Computed values

Q: What does LAK ΔSCF on r2SCAN geometries give for a Mo atom (bonded to 1 O at 2.47 Å, 1 Cl at 2.48 Å and 9 Mo at 2.53 to 3.23 Å; bonded to the added Cl; in the electrode's outer plane) at interstitial Cl (2.2 Å into the amorphous Al2O3 from the electrode's outer plane) in a stack of Mo(110)–amorphous Al2O3–Mo(110) junction with O added at an areal density of 6.2 nm⁻² (remark: atoms' shifts narrowly missed their lab check; one small model of the interface; the stack has a lower, rebuilt form; includes a wider rearrangement of the stack)?
A: The Mo 3d5/2 core-electron binding energy (CEBE) from the Fermi level, with one-line calibration to experiment is 227.92 eV and the Mo 3d binding energy shift with respect to the average peak position within the electrode without the defect is -0.20 eV.

Q: What does r2SCAN ΔSCF on r2SCAN+rVV10 geometries give for a surface Mo atom (bonded to 10 Mo, and to O of the adsorbate; 0.2 Å above the adsorbate-free surface's top heavy atom; one of 2 alike) beside intact adsorbed Ti(OMe)4 on bare Mo(110) (coverage 0.89 per nm²) (remark: its lab check passed, but had no case like this)?
A: The Mo 3d5/2 BE (vs. EF, one-point calibration to experiment) is 227.96 eV, the Mo 3d5/2 CLS relative to the substrate component is 0.07 eV, the initial-state Mo 3d5/2 chemical shift referenced to the substrate signal is 0.21 eV and the screening component of the substrate-referenced molybdenum 3d5/2 binding-energy shift is -0.14 eV.